Computed values

tetragonal sodium tantalate by DFT-LDA → mean electronic relative permittivity 5.375
Zn2SSe (#26) by PBE0@PBE → calculated band gap 3.59 eV
B11 TiAg (100), 8.6 Å slab by r2SCAN meta-GGA → work function 3.57 eV
SnZnSeTe (11-20) (#160), 8.1 Å slab by GGA-PBE → surface energy 0.14 J/m2
PtSiSe2TeS (Cm) by PBE+D3(BJ) → volume 21.0 Å³/atom
Ti2PbBiO6 (#146) by rVV10 → density of states within about 0.2 eV of the Fermi level 0.329 states/eV per atom
BeAlB, slab model of the (110) surface, with a thickness of about 9 Å by PBEsol+D3 → density of states within about 0.2 eV of the Fermi level 0.109 states/eV per atom
Fe2STe (#11) by PBE+D3(BJ) (remark: doubtful) → density of states within about 0.2 eV of the Fermi level 0.525 states/eV per atom, spin polarisation near the Fermi level 7.50 %, largest spin moment on one atom 1.797 μB